First-principles data

Crystal & System & Method & Remark & BE(Cu 2p3/2) relative to the Fermi edge with single-line experimental calibration [eV] & Cu 2p3/2 BE shift from the substrate signal [eV] \\
\hline
clean (100) surface of copper & surface Cu atom (bonded to 8 Cu, and to O of the adsorbate; 0.1 Å above the adsorbate-free surface's top heavy atom; one of 3 alike) beside reacted MoO2Cl2 (split into ClMoO2 (on Cu) and Cl (on Cu)), surface coverage 0.99 nm⁻² & PBEsol ΔSCF on r²SCAN+rVV10 geometries & its lab check passed, but had no case like this; other products may be lower & 932.58 & -0.24 \\